First-principles data

compound & system & theory & remark & energy change on moving the solute from a substitutional site in bulk NiSi to the segregation site [eV] \\
\hline
ruthenium substituted for nickel at the (111) twin boundary in MnP-structured NiSi & Ni substitutional site, 2.5 Å off the boundary plane, 1 solute/1.14 nm² & r²SCAN & not checked against measurements & 0.09 \\